Computed values

We ran LAK on C_N in a stack of (010)-oriented m-HfO2 between (001)-oriented TiN electrodes (interface 1, electrode-side interfacial plane, coordination 5 Ti, 9.4×10^13 cm^-2) (remark: one site in one model; only its sign was checked against measurements) and found that its ΔΦB,n (> 0 when the effective work function increases) is 0.01 eV.